DFT results

DFT-HSE06 predicts that the (11-20) facet of ordered Mg₀.₅Zn₀.₅O (#156) (8.2 Å film) has an ionization energy of 6.89 eV.
r²SCAN+D4 predicts that the (100) facet of alpha-cristobalite SiO₂ (#92) (10.1 Å film) has an ionization energy of 7.32 eV. Experimentally, SiO2 (amorphous) has an ionisation energy of 9.4 eV.
DFT (LDA) predicts that the (010) facet of Ba₂Sn (#62) (11.4 Å film) has an ionization energy of 2.66 eV.
PBE+D4 gives the (010) surface of α-Bi2O3 (P21/c) (8.1 Å film) an ionization energy of 5.03 eV.
DFT-HSE06 predicts that a (110) thin film of TiSnS₄ (about 8 Å thick (on the ordered crystal's own axes), with Te for the outermost S) has an ionization energy of 6.00 eV.
HSEsol gives the (11-20) facet of wurtzite InN (#186) (3.6 Å film) an ionization energy of 6.19 eV.
r²SCAN+D3(BJ) gives the (110) facet of Cs₂YAgF₆ (#225) (13.3 Å film) an ionization energy of 5.99 eV.
DFT-PBEsol predicts that the (010) facet of ordered Ge₀.₂₅Si₀.₇₅ (#44) (19.2 Å film, hydrogen-capped) has an ionization energy of 4.33 eV.
PBE+D3(BJ) gives a (110) thin film of LiZnP (about 14 Å thick) an ionization energy of 4.21 eV.
DFT-PBE gives the (11-20) facet of SnGeSeTe (#160) (4.2 Å film) an ionization energy of 4.64 eV.
DFT (LDA) predicts that a (0001) thin film of Si₃N₄ (about 7 Å thick) has an ionization energy of 6.19 eV.
DFT (LDA) predicts that an isolated sheet of SnO (#31) (2 layers) has an ionization energy of 5.41 eV. As measured, SnO (P4/nmm) has an ionisation energy of 4.65 eV (film, p-type, measured in air, photoelectron spectroscopy in air).